Compound & Space group & Theory & Result \\
\hline
hexagonal LaSF (lanthanum fluorosulfide) & P6_3/mmc & r2SCAN & effective hole mass parallel to the ab plane 1.1 mₑ; c-axis hole effective mass 0.34 mₑ \\
monoclinic C22H26CdN4O6 & C2 & r²SCAN+rVV10 & hole eff. mass (b direction) 3.6 mₑ; c-axis hole effective mass 10 mₑ \\
orthorhombic Mg2SnO4 (magnesium orthostannate) & Pbam & r2SCAN & hole eff. mass (b direction) 1.1 mₑ; effective hole mass parallel to a 2.3 mₑ; c-axis hole effective mass 4.0 mₑ \\
PbIn2ThTe4 & P2/m & r²SCAN+rVV10 & hole eff. mass (b direction) 0.24 mₑ; valence-band hole effective mass at an angle of 3° to the reciprocal axis c* 0.26 mₑ; hole effective mass mh* at 3° from [100] 0.64 mₑ \\
monoclinic YCm3(PO4)4 & Cm & r2SCAN & hole effective mass along [101] 6.1 mₑ; hole effective mass along [10−1] 35 mₑ; hole eff. mass (b direction) 38 mₑ \\
tetragonal BaZn2Hf2O7 & I4/mmm & r2SCAN & effective hole mass parallel to the ab plane 0.87 mₑ; c-axis hole effective mass 20 mₑ \\
monoclinic Sr5InSe6 & C2/m & r²SCAN+rVV10 & effective hole mass parallel to a 4.0 mₑ; hole eff. mass (b direction) 5.2 mₑ; out-of-plane hole effective mass (⊥ ab) 6.1 mₑ \\
orthorhombic KCa2Br5 & Immm & r²SCAN+rVV10 & effective hole mass parallel to a 3.8 mₑ; hole eff. mass (b direction) 8.1 mₑ; c-axis hole effective mass 9.5 mₑ \\
SrNb2O6 & Pbam & r2SCAN & c-axis hole effective mass 1.3 mₑ; hole eff. mass (b direction) 3.4 mₑ; effective hole mass parallel to a 5.4 mₑ \\
rhombohedral NaTbSe2 & R-3m & r²SCAN+rVV10 & effective hole mass parallel to the ab plane 0.59 mₑ; c-axis hole effective mass 2.3 mₑ \\
monoclinic LaLu3S6 & P2_1/m & r2SCAN & hole mass 4° off [10−1] 0.32 mₑ; hole eff. mass (b direction) 1.1 mₑ; hole mass 6° off [101] 1.6 mₑ \\
C21H25NO6 & P1 & r²SCAN+rVV10 & hole mass 5° off [01−1] 8.4 mₑ; hole effective mass mh* at 20° from [100] 17 mₑ; hole mass 15° off [1−1−1] 41 mₑ \\
BaSr2CaS4 & P2/m & r²SCAN+rVV10 & hole eff. mass (b direction) 0.86 mₑ; hole mass 2° off [101] 0.88 mₑ; hole mass 2° off [10−1] 1.2 mₑ \\
orthorhombic Cs2PuO3 & Cmc2_1 & r2SCAN & c-axis hole effective mass 1.6 mₑ \\
CsOH·3H2O & P21/c & r²SCAN+rVV10 & mh* (7° from a*) 5.5 mₑ; hole eff. mass (b direction) 7.5 mₑ \\
Rb2NaReO4 & I-4 & r2SCAN & effective hole mass parallel to the ab plane 17 mₑ; c-axis hole effective mass 2.8 mₑ \\